Calculated properties

At the PET-OMAD-S (machine-learned potential) level, LaSi3Ge2 (Imm2, #44) shows a K0 of 80 GPa.
At the GGA-PBEsol level, YPt2Cu (I4/mmm, #139) shows a K0 of 160 GPa.
According to PET-OMat-S (machine-learned potential), Tl2In3P3S3 (Pm, #6) has a K0 of 31 GPa.
According to PET-OMat-S (machine-learned potential), LaLiSTe (R-3m, #166) has a K0 of 40 GPa.
At the PET-MAD-S 1.6 (machine-learned potential) level, Sn3Si4Ge7 (R3m) shows a K0 of 64 GPa.
At the PET-MAD-S 1.6 (machine-learned potential) level, BeCd4Se5 (R3m, #160) shows a K0 of 51 GPa.
At the GGA-PBEsol level, CdHg2Zn2Se5 (Imm2, #44) shows a K0 of 56 GPa.
At the LDA level, Li2PdH6 (Fm-3m) shows a K0 of 37 GPa.
According to GGA-PBEsol, Fe2Pd4CuPt (Cmmm, #65) has a K0 of 204 GPa.
At the GGA-PBEsol level, Sc4HfCd (P4/mmm, #123) shows a K0 of 68 GPa.
At the GGA-PBEsol level, TiAg2Al3 (Pm) shows a K0 of 110 GPa.
According to GGA-PBEsol, NaLiBe2As2 (P-3m1) has a K0 of 48 GPa.